Y4OsBr4 (C2/c), Re substituting for Os, 1 in 4 | vdW-DF2 (remark: doubtful: it includes the strain energy of another functional's geometry) | ΔE_sub 0.73 eV
BeSe (P-3m1), S substituting for Se, 1 in 18 | MACE-MPA-0+D3(BJ) (machine-learned potential) | ΔE_sub -0.56 eV
Mg3NiO4 (Pm-3m), Fe incorporated on the Ni sublattice, on 1 of 8 sublattice sites | r²SCAN (remark: doubtful: the run may have ended in a false, metastable or unconverged electronic or spin state) | ΔE_sub 0.50 eV
WZ indium monophosphide, Ge incorporated on the P sublattice, on 1 of 18 sublattice sites | OFR2 (remark: doubtful: it includes the strain energy of another functional's geometry) | ΔE_sub 1.58 eV
rock-salt hafnium(IV) carbide, Ga incorporated on the Hf sublattice, on 1 of 16 sublattice sites | PBEsol | ΔE_sub 5.87 eV
TaNb2C3 (C2/m), O incorporated on the C sublattice (site 1 of 2), on 1 of 18 sublattice sites | r²SCAN (remark: doubtful) | ΔE_sub -2.80 eV
Ba3BiO (R-3m), Si incorporated on the Bi sublattice, on 1 of 7 sublattice sites | r²SCAN | ΔE_sub 1.56 eV
AgCdInSe3 (Cm), Au incorporated on the Cd sublattice, on 1 of 6 sublattice sites | r²SCAN+SOC (remark: doubtful: it includes the strain energy of another functional's geometry) | ΔE_sub 1.96 eV
MgCd2SeTe2 (P1), S substituting for Se (next to 2 Cd and 2 Mg), 1 in 6 | HSE06 (remark: doubtful: it includes the strain energy of another functional's geometry) | ΔE_sub 0.02 eV
B2 VRu (Pm-3m), Co incorporated on the vanadium sublattice, on 1 of 16 sublattice sites | PBEsol | ΔE_sub 0.12 eV
Ba3W2O9 (R-3c), Mg incorporated on the W sublattice, on 1 of 4 sublattice sites | HSE06 | ΔE_sub 9.43 eV
CsLi2BaBr5 (P4/mmm), S incorporated on the Br sublattice (6-fold site), on 1 of 20 sublattice sites | PBEsol | ΔE_sub 3.01 eV
BaPd6Sb4 (P-6m2), Ge incorporated on the Sb sublattice (9-fold site), on 1 of 12 sublattice sites | r²SCAN+SOC | ΔE_sub 0.16 eV
NbVMo2B4 (Amm2), Ga incorporated on the B sublattice (site 1 of 3), on 1 of 12 sublattice sites | HSE06 | ΔE_sub 3.19 eV
B1 columbium carbide, Se incorporated on the C sublattice, on 1 of 16 sublattice sites | r²SCAN | ΔE_sub 2.12 eV
ordered PtSe1.2Te0.8 (P-3m1), In incorporated on the Pt sublattice (next to 3 Se and 3 Te), on 1 of 20 sublattice sites | rVV10 | ΔE_sub 0.19 eV
A15 V3Al, Ru incorporated on the Al sublattice, on 1 of 8 sublattice sites | PBEsol | ΔE_sub -0.97 eV
D019 WCo3 (P63/mmc), Nb substituting for W, 1 in 6 | r²SCAN | ΔE_sub -0.58 eV
Y2PtAl6Ge4 (R-3m), As substituting for Ge (7-fold site), 1 in 16 | HSE06 (remark: doubtful: it includes the strain energy of another functional's geometry) | ΔE_sub -0.39 eV
ZrTiCu (P4/nmm), vanadium incorporated on the Ti sublattice, on 1 of 8 sublattice sites | PBEsol | ΔE_sub 0.58 eV
TiAu3Zn2 (P4/mmm), Mg incorporated on the Zn sublattice, on 1 of 8 sublattice sites | LDA (remark: doubtful: it includes the strain energy of another functional's geometry) | ΔE_sub -0.74 eV
NbSi3C4 (Pm), Ge incorporated on the C sublattice (site 1 of 8), on 1 of 16 sublattice sites | PET-OMat-S (machine-learned potential) | ΔE_sub 3.17 eV
BaAu2GaSi (Cmme), Pd incorporated on the Au sublattice (4-fold site), on 1 of 12 sublattice sites | HSE06 | ΔE_sub -0.72 eV
IrPd7 (Fm-3m), Li incorporated on the Ir sublattice, on 1 of 4 sublattice sites | SevenNet-0 (machine-learned potential) | ΔE_sub -1.88 eV